DFT results

6H-BaFeO3 (P63/mmc), (10-11) surface, ending in BaO over Fe
functional: r²SCAN
work function Φ: 2.92 eV

(101)-oriented ThRh4B4 surface (#137), terminated by half a plane of Th2B2 over Rh
functional: r²SCAN
work function Φ: 3.53 eV